Simulation summary

| Formula | Space group | System | Method | Remark | Result |
|---|---|---|---|---|---|
| transformation of H₂O plus GeH₂(OH)(GeH₃) into GeH₄ plus GeH₂(OH)₂ under aqueous conditions | - | undissociated molecules at 1 mol/L in pure water, no explicit solvent | r²SCAN-D4/SMD//B3LYP-D4 | checked against only a few measurements | reaction free energy at 25 °C -18.2 kJ/mol |
| gas-phase reaction SiH3(nPr) → SiH3 + nPr | - | - | PBE0-D3(BJ) | - | ΔH_diss(298 K) of the bond 340.7 kJ/mol; reaction entropy ΔSr (298 K, 1 bar) 176 J/(mol K) |
| isolated neutral Li–Ni atom pair | - | lowest electronic state found, head-on collision, by centre-of-mass energy | scalar-relativistic MP2 | not checked against measurements; less sure, as one determinant describes the pair poorly | minimum internuclear distance at a collision energy of 10 eV 1.041 angstrom |
| SiHI₃* on Si-terminated TaSi₂(101̄2) | - | - | rev-vdW-DF2 | this method missed its lab check | adsorption energy (negative values indicate binding) -0.68 eV; formation energy referenced to gas-phase HI, SiH₄ and H₂ -2.70 eV |
| rutile-phase TiO₂ containing 2 Ga and 2 Sb in place of Ti atoms per 8 formula units | - | lowest arrangement found, stress-free, space group Cmmm | HSE06 on r²SCAN+rVV10 geometries | not checked against measurements | calculated E_gap 3.29 eV |
| CC(O)CHCO* dissociation into CHC(C)O* and CO* on Mo(111) | - | - | harmonic transition-state theory on r²SCAN+rVV10//rev-vdW-DF2 | the same calculation in rev-vdW-DF2 missed its lab check on barriers | base-10 logarithm of the forward reaction rate constant in s⁻¹ at 200 °C 5.5; base-10 logarithm of the forward reaction rate constant in s⁻¹ at 300 °C 6.8; base-10 logarithm of the forward reaction rate constant in s⁻¹ at 400 °C 7.8; lg(k_rev/s⁻¹) at 300 °C, site-normalised, unit coverages 4.3 |
| hydrogen-passivated germanium (111) surface | - | reaction Si2H6(g) + H* → SiH3* + SiH4(g) (exchange with a surface group; the molecule's Si atom gives one of its own H atoms to the leaving group, and takes the surface's) at a surface Ge atom, 1.25 nm² cell | r²SCAN+rVV10 | - | R(Si-Ge) in the transition-state geometry, new bond 3.49 angstrom; distance between Si and H at the transition state, the shorter of two bonds the reaction forms 1.62 angstrom; TS bond distance Si-H, longer of the two bonds formed in the reaction 2.24 angstrom; transition-state interatomic distance of the Si–Si bond broken in the reaction 2.75 angstrom; TS bond length of the Si–H bond that is cleaved 1.67 angstrom; TS bond length of the Ge–H bond that is cleaved 1.56 angstrom |
| reaction Sc(C2H5)Cp2* → ScCp2* + C2H5* on Al/Sc-terminated Al3Sc(111) | - | - | RPBE//rev-vdW-DF2 | the saddle has no imaginary mode on a rigid slab | forward activation barrier from the adsorbed reactant 0.00 eV |
| CH₂NH₂(ads) → CHNH₂(ads) + H(ads) on Si-terminated PtSi(011) (axes b < a < c) | - | - | RPBE//rev-vdW-DF2 | - | forward activation barrier from the adsorbed reactant 1.18 eV |
| low-density amorphous InGaZnO₄ (5.24 g/cm³) | - | Ga atom (bonded to 4 O at 1.82 to 1.90 Å), defect-free, quenched sample 7 | r²SCAN with semicore states | such values missed their lab check; a learned potential made the glass | ⁷¹Ga quadrupolar coupling constant C_Q 21.4 MHz |
| transition state of the second step of aqueous silicon–nitrogen bond cleavage by HF₂⁻ in the silicon nitride model compound Si(NH₂)₃–NHSi(NH₂)₃ | - | 3 further explicit waters, etchant at 1 mol/L, associative path; at this point: H transfer | B3LYP-D4/C-PCM | - | d(Si–N) for the bond to the leaving group 1.829 angstrom; imaginary frequency magnitude 548 cm⁻¹ |
| Rh lattice-matched in-plane to an Ir(100) substrate | - | - | r²SCAN+rVV10 | this method missed its lab check on wetting | energy cost per film atom of growing monolayer 1 from strain-free bulk metal (negative when wetting is favoured) -0.31 eV; ΔEf (ML 2) per atom vs. unstrained bulk metal 0.06 eV; ΔEf (ML 3) per atom vs. unstrained bulk metal 0.00 eV; difference in surface energy between the 1 ML-covered and clean substrate, film atoms referenced to the bulk metal -0.68 J m⁻²; energy released per atom on forming the first monolayer from free gas-phase atoms (positive if exothermic) 6.10 eV; energy of the substrate-capped first monolayer relative to the uncapped overlayer, per film atom 0.32 eV |
| fcc Ir(100) with a single O adatom per supercell | - | 118 Å² surface cell | PBEsol+SOC + Boltzmann transport | the same calculation in r2SCAN missed its lab check | 1 - p (0 for a specular surface) 0.463; resistivity increase due to surface scattering times film thickness, per surface, for thick films 3.56 μΩ cm nm; diffuse scattering cross-section per defect, σ_diff 23.0 Å²; rise in ρd above the clean-surface value, normalised to one defect per nm² 1.77 μΩ cm nm |
| SiF4 adsorbed on Mo/Si-terminated tetragonal MoSi2(110) | - | - | rev-vdW-DF2 | this method missed its lab check on binding energies | harmonic ΔG_ads at 200 °C, 10 Pa 0.81 eV; harmonic ΔG_ads at 300 °C, 10 Pa 1.02 eV; harmonic ΔG_ads at 400 °C, 10 Pa 1.22 eV |
| gas-phase reaction Nb(CH3O)5 → Nb(CH3O)3(HCHO) + CH3OH | - | - | optB88-vdW//PBE0-D3(BJ) | not checked against measurements | molar enthalpy of reaction at 298 K 165.5 kJ/mol |
| LaPd | Cmcm | (101) top surface, current in that plane and perpendicular to [10-1], single crystal with fully diffuse surfaces | r²SCAN + a Boltzmann size-effect model | not checked against measurements; its bulk resistivity comes from a calculation that missed its lab check | thin-film resistivity at 295 K and 5 nm thickness 50.7 μΩ cm; thin-film resistivity at 295 K and 10 nm thickness 40.0 μΩ cm; thin-film resistivity at 295 K and 20 nm thickness 34.9 μΩ cm |
| a-Ta₂O₅ with an OH site density of 4.7 sites/nm² | - | reaction SiMe2(NMe2)2 → SiMe2(NMe2)* + NMe2* (SiMe2(NMe2)2 = bis(dimethylamino)dimethylsilane), 1.27 nm² cell | r²SCAN+rVV10 | not checked against measurements; one patch of a glass that a learned potential made; the slab has a lower form | ΔE_rxn (separated reactants → adsorbed products) -1.53 eV |
| ferroelectric o-phase (Pca21) Hf₀.₅Zr₀.₅O₂ (001) layer between two grounded Mo (110) contacts | - | 8 cation planes thick, ordered alloy, bcc Mo strained to fit the film, single domain, polarization counted from cubic fluorite, with Si in place of all the outermost cations at its top interface, polarized away from the top interface | TASK on r²SCAN+rVV10 geometries | not checked against measurements | change in conduction band offset at the top electrode relative to the stoichiometric interface -0.17 eV |
| isolated neutral Ga–Hg atom pair | - | lowest electronic state found, head-on collision, by centre-of-mass energy | scalar-relativistic MP2 | not checked against measurements | minimum internuclear distance at a collision energy of 1 eV 2.124 angstrom; minimum internuclear distance at a collision energy of 3 eV 1.932 angstrom; minimum internuclear distance at a collision energy of 10 eV 1.675 angstrom; minimum internuclear distance at a collision energy of 30 eV 1.429 angstrom; minimum internuclear distance at a collision energy of 100 eV 1.160 angstrom; minimum internuclear distance at a collision energy of 300 eV 0.919 angstrom |
| amorphous La2Si2O7 | - | reaction Si-O + H2O → Si-OH + H-O of one molecule with one Si-O bond, at one 1.61 Å bond picked for a low transition state, with the attacked Si bonded to 4 O, and the leaving O to 1 Si and 2 La at angles of 115° and 144° to the bond | r²SCAN+rVV10 | this method missed its lab check on reaction energies; a learned potential made the glass; other bonds change too; the search is unsure in glasses with a metal; the attacked bond doesn't fully break | Gibbs energy of reaction ΔrG (25 °C, all partial pressures 1 bar) 0.41 eV; Gibbs energy of reaction ΔrG (400 °C, all partial pressures 1 bar) 1.03 eV; Gibbs energy of reaction ΔrG (900 °C, all partial pressures 1 bar) 1.81 eV |
| bulk InP (F-43m) in which O substitutes for 6.25% of the P (N_O = 1.2×10²¹ cm⁻³) | - | periodic array of neutral dopants, at the undoped r2SCAN+rVV10 lattice, no spin-orbit coupling | TASK on r²SCAN geometries | not checked against measurements; its carriers are neither clearly free nor bound | ΔE_VBM (doped minus undoped, host cores aligned) -0.129 eV; valence-band-edge spectral weight after doping 88 %; proportion of the VBM wavefunction residing on O 1.7 % |
| Ti | P63/mmc | Mo on Ti's site at the I2 stacking fault on (0001) | PBEsol on r²SCAN geometries | not checked against measurements; a lower structure may be missing | segregation energy at the site closest to the fault plane (negative = bound) -0.205 eV |
| NH₂/NH-terminated amorphous Si₃N₄ (4.3 NH₂/nm², 4.3 NH/nm²) | - | reaction Ru(dmbd)(CO)3 → RuC9H10O3(NH2)* (in which the surface's Si-N bond parts, with what it took from the surface in brackets; Ru(dmbd)(CO)3 = tricarbonyl(2,3-dimethylbutadiene)ruthenium) at a full inhibitor layer of acetylacetone (enol) (bound by Hacac + NH2* → C5H7O2* + NH3; 3.4 per nm²), 1.16 nm² cell, gas at 10 Pa | transition-state theory on rev-vdW-DF2//r²SCAN+rVV10 | not checked against measurements; from a constrained structure, not a true saddle; its edge-sharing tetrahedra may be unusually reactive; one patch of a glass that a learned potential made; other bonds change too; the slab has a lower form; with estimated vibrations | decadic logarithm of the rate coefficient in s⁻¹ for reaction out of the adsorbed state at 250 °C -28.7 |
| clean Rh(111) | - | C atom (bonded to O and 2 C, and to Rh of the surface; C-O 1.36 Å, C-C 1.47 to 1.51 Å, C-surface Rh 2.16 Å) of intact adsorbed acetylacetone (enol), coverage 1.01 per nm² | r²SCAN ΔSCF on r²SCAN+rVV10 geometries | not checked against measurements | core-level C 1s binding-energy shift (relative to C bonded to O and 2 C in gaseous Hacac, 1.25, 1.43 and 1.50 Å from its heavy neighbours, after adding the adsorbate-free surface's work function) -2.58 eV; initial-state part of the C 1s shift (relative to C bonded to O and 2 C in gaseous Hacac, 1.25, 1.43 and 1.50 Å from its heavy neighbours, after adding the adsorbate-free surface's work function) 0.77 eV; final-state (screening) part of the C 1s shift (relative to C bonded to O and 2 C in gaseous Hacac, 1.25, 1.43 and 1.50 Å from its heavy neighbours, after adding the adsorbate-free surface's work function) -3.35 eV |
| TiSi(210) surface | Pnma | outer planes as cut: Ti2/Si2/Si2/Ti2 at depths of 0.0/0.1/1.8/1.9 Å, axes: 6.5 × 3.6 × 5.0 Å | optB88-vdW//rev-vdW-DF2 | not checked against measurements | surface formation energy 2.58 J m⁻² |
| layer of adsorbed C5H5 on a Cu(111) slab | - | 0.9 nm² cell | RPBE//rev-vdW-DF2 | not checked against measurements | ΔEf per adsorbate at 1.1 nm^-2 vs. CH₄(g) and H₂(g), mean 6.96 eV; ΔEf per adsorbate at 2.2 nm^-2 vs. CH₄(g) and H₂(g), mean 7.13 eV; ΔEf per adsorbate at 3.3 nm^-2 vs. CH₄(g) and H₂(g), mean 7.30 eV; ΔEf per adsorbate at 4.4 nm^-2 vs. CH₄(g) and H₂(g), mean 7.80 eV |
| pristine Si-terminated (001) surface of C11b WSi₂ | - | cut with its top layer 1.32 Å above the next (Si) layer, primitive surface cell | DFT (r2SCAN) | - | top interlayer relaxation Δd12 (negative = contraction) -3.3 % |
| gaseous WOCl4(SMe2) | - | name: tetrachloro(dimethyl sulfide)oxotungsten | B2GP-PLYP-D3(BJ)//ωB97X-D3(BJ) | not checked against measurements | vertical ionization energy 9.61 eV; vertical electron affinity (VEA) 2.91 eV; adiabatic electron affinity 3.19 eV; anion vertical detachment energy 3.34 eV |
| fragmentation of adsorbed SiI₂CH₃ into CH₃ and SiI₂ adspecies on Si-terminated TiSi₂(111), Strukturbericht C54 | - | - | harmonic transition-state theory on rev-vdW-DF2 | this method missed its lab check on barriers | base-10 logarithm of the forward reaction rate constant in s⁻¹ at 200 °C 2.5; base-10 logarithm of the forward reaction rate constant in s⁻¹ at 300 °C 4.3; base-10 logarithm of the forward reaction rate constant in s⁻¹ at 400 °C 5.5; lg(k_rev/s⁻¹) at 300 °C, site-normalised, unit coverages 7.0 |
| a-Al₂O₃ with an OH site density of 7.2 sites/nm² | - | reaction O-H* + acetone → O-(acetone·H)*, 1.11 nm² cell | ωB97M-V//r²SCAN+rVV10 | not checked against measurements; includes a surface proton's move; one patch of a glass that a learned potential made; the slab has a lower form | ΔE_rxn (separated reactants → adsorbed products) 0.06 eV |
| perovskite-type SrTiO₃ | - | (111) film at -0.5% biaxial strain, space group P1, pseudocubic axes a ≤ b ≤ c, single domain at 0 K and fixed strain | DFT-PBEsol | the same calculation in r2SCAN+rVV10 missed its lab check; a very soft mode makes the permittivity uncertain normal to the film; functionals disagree over twofold along one direction; functionals disagree on whether it's polar; the cell is polar, so this may be a frozen ferroelectric's response; its symmetry isn't settled; omits the quantum motion that keeps real SrTiO3 non-polar | directionally averaged static relative permittivity εr 670; out-of-plane static dielectric constant 790; a-axis static dielectric constant 400; b-axis static k value 350; static εr along c 1250 |
| the gas-phase reaction CH3Cl → CH3 + Cl | - | - | PBE0-D3(BJ) | - | ΔH_diss(298 K) of the bond 348.9 kJ/mol; reaction entropy ΔSr (298 K, 1 bar) 126 J/(mol K) |